{"formula": "HfCuAl", "sg": "#189", "xc": "DFT-r2SCAN", "imaginary part of the dielectric constant due to interband transitions at 0.5 eV": 43, "imaginary part of the dielectric constant due to interband transitions at 0.75 eV": 45, "imaginary part of the dielectric constant due to interband transitions at 1 eV": 47, "imaginary part of the dielectric constant due to interband transitions at 1.25 eV": 38, "imaginary part of the dielectric constant due to interband transitions at 1.5 eV": 30, "imaginary part of the dielectric constant due to interband transitions at 2 eV": 22}
{"formula": "half-Heusler VFeSb", "xc": "DFT-r2SCAN", "imaginary part of the dielectric constant due to interband transitions at 3 eV": 22, "imaginary part of the dielectric constant due to interband transitions at 5 eV": 9.4}
{"formula": "W2MnFe3", "sg": "#194", "xc": "DFT-r2SCAN", "imaginary part of the dielectric constant due to interband transitions at 0.5 eV": 68, "imaginary part of the dielectric constant due to interband transitions at 0.75 eV": 54, "imaginary part of the dielectric constant due to interband transitions at 1 eV": 56, "imaginary part of the dielectric constant due to interband transitions at 1.25 eV": 52, "imaginary part of the dielectric constant due to interband transitions at 1.5 eV": 50, "imaginary part of the dielectric constant due to interband transitions at 2 eV": 32}
{"formula": "La2SnGe", "sg": "P21/m", "xc": "DFT-r2SCAN", "imaginary part of the dielectric constant due to interband transitions at 3 eV": 15, "imaginary part of the dielectric constant due to interband transitions at 5 eV": 8.2}
{"formula": "K2TlAs", "sg": "#57", "xc": "r²SCAN+rVV10", "imaginary part of the dielectric constant due to interband transitions at 0.5 eV": 7.6, "imaginary part of the dielectric constant due to interband transitions at 0.75 eV": 4.6, "imaginary part of the dielectric constant due to interband transitions at 1 eV": 5.8, "imaginary part of the dielectric constant due to interband transitions at 1.25 eV": 6.0, "imaginary part of the dielectric constant due to interband transitions at 1.5 eV": 5.0, "imaginary part of the dielectric constant due to interband transitions at 2 eV": 6.3}
{"formula": "LaMgPd2Zn2", "sg": "#164", "xc": "DFT-r2SCAN", "imaginary part of the dielectric constant due to interband transitions at 3 eV": 8.5, "imaginary part of the dielectric constant due to interband transitions at 5 eV": 5.1}
{"formula": "TiPt2Au", "sg": "#59", "xc": "DFT-r2SCAN", "imaginary part of the dielectric constant due to interband transitions at 0.5 eV": 27, "imaginary part of the dielectric constant due to interband transitions at 0.75 eV": 29, "imaginary part of the dielectric constant due to interband transitions at 1 eV": 28, "imaginary part of the dielectric constant due to interband transitions at 1.25 eV": 28, "imaginary part of the dielectric constant due to interband transitions at 1.5 eV": 30, "imaginary part of the dielectric constant due to interband transitions at 2 eV": 31}
{"formula": "ZrRh6Ge3P", "sg": "#187", "xc": "DFT-r2SCAN", "imaginary part of the dielectric constant due to interband transitions at 3 eV": 16, "imaginary part of the dielectric constant due to interband transitions at 5 eV": 10}